## MgO (Fm-3m), Al on Mg's site next to a vacancy of Mg, charge 0, spin 1/2, about Cs symmetry, nucleus: O with 6 Mg at 2.08 to 2.16 Å, 2.92 Å from the atom with the most spin, mean of 2 alike
HSE06 hybrid DFT results
remark: HSE06, which gave the structure, may spread the hole too far; its structure isn't quite that of the measured centre
¹⁷O Fermi contact term: -2.30 MHz
anisotropic part b of the ¹⁷O hyperfine interaction (A∥ = a_iso + 2b): -5.23 MHz
CQ(¹⁷O): -0.71 MHz
quadrupolar asymmetry parameter ηQ: 0.46
Voronoi spin population of the atom: 0.029 electrons
atomic s spin population ρs (PAW sphere): 0.001 electrons

## hydroxylated bixbyite Y2O3(111) surface with 3.1 bridging OH groups per nm², surface Y atom (bonded to 5 O; 1.6 Å below the adsorbate-free surface's top heavy atom; one of 2 alike) beside the adsorbed product of the step O-H* + AlMe3 → O-AlMe2* + CH4, surface coverage 0.52 nm⁻²
PBEsol ΔSCF on r²SCAN+rVV10 geometries results
remark: its lab check passed, but had no case like this; the product may have lower forms; less sure for a transition metal in a compound
yttrium 3d5/2 core-electron binding energy shift (ΔCEBE) from the same level in the substrate: 0.20 eV

## hexagonal lanthanum sesquioxide, hafnium-yttrium pair (Hf_La–Y_La), charge 0, spin 1/2, about C1 symmetry, nucleus: La with 7 O at 2.34 to 2.67 Å, 6.59 Å from the atom with the most spin
PBEsol on HSE06 geometries results
remark: the isotropic part lacks core polarization
isotropic part of the ¹³⁹La hyperfine tensor: 19.5 MHz
lanthanum-139 axial hyperfine parameter b (with A∥ = a + 2b): -0.41 MHz

## the transition state of the gas-phase silylation InF3 + SiHCl3 → In(SiCl3)F2 + HF, singlet path
ωB97X-D3(BJ) results
breaking In–F bond length: 2.16 Å
bond order (Mayer) of the In–F bond undergoing cleavage: 0.38
breaking H–Si bond length: 1.92 Å
bond order (Mayer) of the H–Si bond undergoing cleavage: 0.40
In···Si separation in the nascent bond: 2.87 Å
forming-bond In-Si Mayer BO: 0.31

## α-cristobalite SiO2(101) slab terminated by 2.4 Me3SiO and 2.4 OH groups per nm² of surface, N atom (in a molecule with no bond to the surface; bonded to 2 C and Mo; one of 2 alike) of intact adsorbed Mo(NtBu)2(NMe2)2, surface coverage 0.61 nm⁻²
r²SCAN on r²SCAN+rVV10 geometries results
remark: one of several forms of this termination
ground-state partial charge on N from Bader analysis: -1.23 e
final-state partial charge on N from Bader analysis, including the charge of the core hole: -1.19 e
extra electrons in the adsorbate's Bader volumes with the core hole relative to the ground state (overestimate of charge transfer): 0.06
peak-to-peak variation of the initial-state nitrogen 1s shift among like atoms: 0.10 eV

## fluorinated (110)-oriented rutile SnO2 with a surface fluorine concentration of 9.3 atoms nm⁻², ligand transfer F* + HBr → Br* + HF, which hands Br to a top Sn atom (originally bonded to 5 O and 1 F), simulation cell with a 1.29 nm² cross-section parallel to the surface
r²SCAN+rVV10 results
remark: sensitive to the slab's thickness
interatomic Br-Sn distance in the activated complex (bond made by the reaction): 3.11 Å
interatomic H-F distance in the activated complex (bond made by the reaction): 1.12 Å
r(H-Br) at the TS, bond broken: 1.68 Å
r(F-Sn) at the TS, bond broken: 2.14 Å
lower bound on the imaginary-mode wavenumber of the transition state: 185 cm⁻¹

## wurtzite AlN (P63mc), Zr on Al's site next to a vacancy of N, charge -1, spin 1/2, about Cs symmetry, nucleus: Zr with 4 N at 2.12 to 2.86 Å, part of the defect and with the most spin
DD-PBE0 on HSE06 geometries results
Voronoi spin population of the atom: 0.353 electrons

## cubic trimolybdenum silicide (Mo3Si) (Pm-3n), bound Ar–vacancy pair, with the vacancy on the Mo site,, Ar coordinated by 10 Mo and 4 Si
r²SCAN+rVV10 on rescaled r²SCAN geometries results
remark: not checked against measurements; the small cell strains the interstitial, raising its energy
binding energy of interstitial argon to the vacancy excluding ZPE (positive for attraction): 7.13 eV
trapping energy of interstitial argon at the vacancy (positive if trapping is favourable, including r2SCAN zero-point energy): 7.14 eV

## amorphous In-Ga-Zn oxide (In:Ga:Zn = 1:1:4), O atom (of a hydroxyl; neighbours Zn at 2.05 Å (which has 4 O), Zn at 2.12 Å (5 O), Zn at 2.13 Å (5 O); H at 0.965 Å; 0.97 Å from the defect) at interstitial H (charge -1; as a hydroxyl; nearest metals Zn at 2.5 Å, Zn at 2.5 Å, In at 2.7 Å, Zn at 2.7 Å and Zn at 2.8 Å)
HSE06 on r²SCAN geometries results
remark: such values missed their lab check; a learned potential made the glass; metals trap two of the electrons, and in HSE06 such forms are almost never as stable as charge +1; includes a lasting rearrangement of the glass
¹⁷O quadrupole coupling constant (C_Q): -7.38 MHz
ηQ: 0.35

## amorphous gallium zinc oxide with an atomic Ga:Zn ratio of 1:2, O atom (neighbours Zn at 1.90 Å (which has 4 O), Zn at 1.98 Å (4 O), Zn at 1.98 Å (4 O), Zn at 2.03 Å (4 O)), no defects, quench #4, broadening = 1 eV, energy calibrated to expt. ZnO peak
r²SCAN with half a core hole results
remark: not checked against measurements; a learned potential made the glass
absolute height of the 1st of 2 peaks in the oxygen K-edge absorption spectrum: 1.24 Mb
absolute height of the 2nd of 2 peaks in the oxygen K-edge absorption spectrum: 0.59 Mb

## rs-AlN with 4.17 cation% B and 4.17 cation% Y, σ = 0, single SQS configuration, Al44B2Y2N48
DFT-LDA results
remark: the same calculation in r2SCAN+rVV10 missed its lab check
ΔE relative to wurtzite: 256.3 meV per formula unit

## amorphous 5:1:3 indium-gallium-zinc oxide, O atom (bonded to 2 In and 2 Zn; 3.09 Å from the defect) at interstitial H (charge -1; as a hydroxyl; nearest metals In at 2.3 Å, Zn at 2.5 Å, In at 2.5 Å, In at 2.7 Å and Zn at 3.0 Å)
HSE06 on r²SCAN geometries results
remark: such values missed their lab check; a learned potential made the glass; metals trap two of the electrons, and in HSE06 such forms are almost never as stable as charge +1; includes a lasting rearrangement of the glass
¹⁷O quadrupole coupling constant (C_Q): -1.33 MHz

## amorphous In-Zn oxide (In:Zn = 2:1), O atom (bonded to 3 In and 1 Zn; 2.58 Å from the defect) at interstitial H (charge -1; as a hydroxyl; nearest metals Zn at 2.5 Å, Zn at 2.6 Å, In at 2.7 Å, In at 2.8 Å and In at 2.9 Å)
LAK on r²SCAN geometries results
remark: such values missed their lab check; a learned potential made the glass; metals trap two of the electrons, and in HSE06 such forms are almost never as stable as charge +1; includes a lasting rearrangement of the glass
¹⁷O quadrupole coupling constant (C_Q): 3.19 MHz

## Si substituting for Ru at the coincidence interface of RuAl(110) with Si-terminated 3C-SiC(111), A = 1.64 nm² per solute, coincidence lattice of 13:20 surface meshes, azimuthal rotation 16.1°, SiC strained by 0.8% and -1.3%
RPBE results
remark: not checked against measurements; an idealized interface, with no sites tried inside the SiC
min E_seg vs. substitutional solute in bulk RuAl (E_seg < 0: segregation favored): -0.67 eV

## cubic molybdenum (Mo) (Im-3m), brittle cleavage along a (100) sheet of Ag solutes occupying Mo lattice sites, silver sheet concentration 2.52/nm², equivalent to 1 in every 4 primitive planar cells, neutral supercell, split at an interlayer distance of 1.58 Å
RPBE on rescaled r²SCAN geometries results
remark: not checked against measurements; may be of another magnetic state
relaxed work of separation W_sep (both surfaces combined): 4.83 J m⁻²

## AlN (P63mc) with Sb on 2.78% of the N sites (1.3×10²¹ cm⁻³), periodic array of neutral dopants, at the undoped r2SCAN lattice, no spin-orbit coupling
TASK on r²SCAN geometries results
remark: not checked against measurements
calculated ⟨E⟩ − E_VBM of the Sb p gap level: 1.84 eV
calculated low-energy edge of the Sb p gap level, E − EV: 1.57 eV
calculated top of the in-gap Sb p band, measured from the valence band maximum: 2.21 eV
electron filling of the antimony p level in the bandgap: 100 %
Sb character of the Sb p-like in-gap state: 51 %

## the aqueous cleavage of the Hf-O bond of HfF3-OHf(OH)3 (a cluster model of HfO2) by OH⁻, 3 further explicit waters, etchant at 1 mol/L, hydrolysis
ωB97M-V/SMD//B3LYP-D4 results
remark: this method missed its lab check; includes the metal's uptake of water; the metal may hold too few waters; forms with a further bridge, which can be much lower, were left out
electronic complexation energy (reactant complex minus separated reactants): -277.8 kJ/mol
electronic barrier to Hf–O bond scission measured from the separated reactants: -210.3 kJ/mol
ΔE_elec of the product complex vs. separated reactants: -224.3 kJ/mol

## rs-AlN with 16.7 cation% Ca and 16.7 cation% Ge, σ = 0, single SQS configuration, Al32Ca8Ge8N48
r2SCAN meta-GGA results
remark: not checked against measurements
cell parameter a: 4.268 Å

## an Al vacancy near the interface of pseudomorphic Al0.5Ga0.5N on GaN(0001), 3.5 Å into the Al0.5Ga0.5N from interface 2, the N face, (000-1), of GaN against Al0.5Ga0.5N, at a site bonded to 4 N
HSE06 hybrid DFT results
remark: one site in one model; one charge is only metastable; the defect moves or rebonds away from this site; not converged with the cell's size; this method missed its lab check
Franck–Condon (vertical) charge transition level, +4 → +3, above the GaN valence band edge: 0.64 eV
E(q = +3, geometry of q = +4) − E(q = +3, relaxed geometry): 0.74 eV
ΔQ (+4/+3): 1.9 amu^½ Å

## Al(CH3CH(CH2)CH3)3 adsorbed on Al/Ni-terminated NiAl(110) precovered with 1.2 iPr-dad per nm², 1.64 nm² cell, iPr-dad: 1,4-diisopropyl-1,4-diazabutadiene
rev-vdW-DF2 results
adsorbate net charge from Bader charge analysis: -0.09 e
Δφ on adsorption: 0.03 eV
highest harmonic vibrational frequency of the adsorbate: 3001 cm⁻¹

## amorphous 1:2:1 indium-gallium-zinc oxide, O atom (bonded to 2 In, 1 Ga and 1 Zn; 2.27 Å from the defect) at an O vacancy with one H 2.3 Å away (charge -1; as H on metal; the missing O was bonded to 1 In, 2 Ga and 1 Zn; the metals nearest to the vacant site are Ga at 1.6 Å, In at 1.7 Å, Ga at 2.5 Å, Zn at 2.6 Å and In at 3.7 Å)
r2SCAN meta-GGA results
remark: such values missed their lab check; a learned potential made the glass; metals trap two of the electrons, and in HSE06 such forms are almost never as stable as charge +1
¹⁷O quadrupole coupling constant (C_Q): -3.60 MHz
ηQ: 0.69

## vacant oxygen site near the boundary between amorphous SiO2 and the (-201) face of β-phase Ga2O3, 1.7 Å into β-Ga2O3 from interface 2, site bonded to 3 Ga
HISS results
remark: one site in one model; a metastable level in HSE06; includes a wider rearrangement of the stack; the same calculation in HSE06 missed its lab check
(+1/0) CTL referenced to the VBM of β-Ga2O3: 3.66 eV

## cubic elemental rhodium (Rh) (Fm-3m), randomly distributed substitutional I on Rh sites, N_defects/N_sites = 2.9/100
r²SCAN on PBEsol geometries results
approximate percentage of the projected density of states at EF on Rh atoms: 99 %
approximate percentage of the projected density of states at EF on I atoms: 1 %

## elemental silicon (Si), beryllium at a substitutional site (Be_Si), charge -1, spin 1/2, about Cs symmetry, nucleus: Si with 4 Si at 2.36 to 2.37 Å, 5.8 Å from the atom with the most spin
PBEsol on HSE06 geometries results
remark: probably depends on the cell's size
Voronoi spin population of the atom: 0.022 electrons

## F_O in amorphous Ga-Zn oxide (Ga:Zn = 5:1), averaged across sites
r2SCAN meta-GGA results
remark: a learned potential made the glass; not checked against measurements
charge-state transition level (+1/-1) under the CBM: -0.31 eV

## IrAl (Pm-3m), Fe migration by the vacancy mechanism, on Al's site, paired with a vacancy of Al
r2SCAN meta-GGA results
net Bader charge of the Fe atom in the transition state: 0.80 e
local magnetic moment on Fe in the transition state: 3.39 Bohr magnetons
V_rel (saddle point): 1.1 Å3
shortest Fe–Ir separation in the transition-state geometry: 2.35 Å

## Co substituting for Cu at the coincidence interface of Al-terminated θ-CuAl2(001) with Ta-terminated WC-type TaN(0001), one solute atom per 1.08 nm², matched at 3:15 surface cells, rotated by 15°, TaN strained by 0.1% and -3.7%
RPBE results
remark: the same calculation in r2SCAN missed its lab check; an idealized interface, with no sites tried inside the TaN; the conductor would break within itself first; the fracture surfaces are metastable
ΔW_sep per solute atom (Rice-Wang), solute on the CuAl2 fracture surface, negative for embrittlement: 0.20 eV

## reaction Si2H6* → 2 SiH3* on Si-terminated tetragonal MoSi2(112) precovered with 2.4 (CH3)3CN per nm², 1.65 nm² of surface per periodic cell
rev-vdW-DF2 results
breaking Si–Si bond length in the transition state: 2.69 Å
modulus of the imaginary harmonic frequency of the transition structure on a rigid slab: 100 cm⁻¹
net Bader charge of the adsorbate at the transition state: -0.23 e
zero-point energy contribution to the forward activation barrier: -0.02 eV

## cubic InAl3P4 (P-43m), interstitial tungsten atom (W_i), ordered alloy
r²SCAN with HSE06 band edges results
remark: a lower state may be missing; spin-orbit coupling matters here, and is left out; less sure for a partly filled d or f shell; the host's gap may be too narrow
charge-state transition level (+2/+1) referenced to the VBM: 0.78 eV
charge-state transition level (+2/+1) under the CBM: 1.62 eV
charge-state transition level (+1/0) referenced to the VBM: 1.32 eV
charge-state transition level (+1/0) under the CBM: 1.08 eV

## amorphous-phase InGaZnO4, In atom (bonded to 5 O; 3.93 Å from the defect) at an O vacancy with one H 2.3 Å away (charge -1; as H on metal; the missing O was bonded to 1 In and 2 Ga; the metals nearest to the vacant site are Ga at 1.5 Å, Zn at 1.6 Å, Zn at 2.3 Å, Ga at 2.5 Å and Ga at 3.0 Å)
HSE06 on r²SCAN geometries results
remark: such values missed their lab check, which had only other elements; a learned potential made the glass; metals trap two of the electrons, and in HSE06 such forms are almost never as stable as charge +1
¹¹⁵In nuclear quadrupole coupling constant (C_Q): 220 MHz

## wurtzite GaN with Mg on 8.33% of the cation sites and Hf on 8.33% of the cation sites, (0001) film at -2% biaxial strain, one quasi-random Ga40Mg4Hf4N48 cell, uniform polarization reversal through the layered hexagonal structure
r²SCAN+rVV10 results
remark: this method missed its lab check; real films switch at far lower fields
forward intrinsic coercive field (maximum-slope estimate from the switching path): 43.4 MV/cm
homogeneous-switching coercive field from the path's steepest slope, backward: 42.7 MV/cm

## orthorhombic (Pca2_1) Hf0.5Zr0.5O2(001) ferroelectric capacitor with Ti-terminated TiN(111) electrodes at zero bias, 8 cation planes thick, ordered alloy, rock-salt TiN strained to fit the film, single domain, polarization counted from cubic fluorite, with Si in place of all the outermost cations at its top interface, polarized away from the top interface, planes counted from the interface that the polarization points away from
r²SCAN+rVV10 results
remark: not checked against measurements; an interface reacted; the film became distorted at an interface
DOS at the Fermi level in cation layer 7: 0.048 per eV per cation
DOS at the Fermi level in cation layer 8: 0.31 per eV per cation